Formula & Space group & System & Functional & Remark & Formation energy [eV] \\
\hline
TiNb14Al & P4/mmm & neutral Nb vacancy (site 4 of 5), 32-atom cell, from the pure elements & hybrid DFT (HSE06) & doubtful: it includes the strain energy of another functional's geometry & 2.04 \\